Calculated properties

At the HSE06 level, a thin film exposing the (100) face of Ag8Cu (approx. thickness: 9 Å, orientation: {731} (parent cubic basis)) shows a computed band gap of 0.00 eV.
According to r2SCAN+D3(BJ), a 2D form of C3NH5Br (space group #2) (thickness 1 layer) has an electron affinity of 2.91 eV.
According to r2SCAN, a neutral Rh-on-Cu antisite (site 2 of 3) in Rh3Cu5 (space group R-3m) (32-atom cell) has a mean outward shift of the defect site's first shell of neighbours of 0.012 Å and a largest shift of a host atom of 0.021 Å.
At the r2SCAN level, neutral Vac_Cd (site 2 of 7) in Cd7HgSe7Te (space group #8) (32-atom simulation cell, with respect to the elemental phases) shows a defect formation energy of 3.66 eV.
At the SCAN+rVV10 level, the (0001) facet of Nb3W (space group #166) (d_slab = 4.6 Å) shows a work function of 3.66 eV.
At the rMS-RPBEl level, the (101) facet of RbSrCl2Br (space group #127) (d_slab = 4.7 Å) shows an ionization energy of 6.88 eV.
At the HSE06+D3(BJ) level, neutral Bi_Sb (next to 3 Se and 3 Te) in Bi4Sb2Se3Te6 (space group #156) (60-atom simulation cell, with respect to the elemental phases) (remark: doubtful: it includes the strain energy of another functional's geometry) shows a defect formation energy of -0.52 eV.
At the PBEsol level, the (11-20) facet of Ta4SnC2As (space group #187) (d_slab = 4.9 Å) shows a work function of 3.95 eV.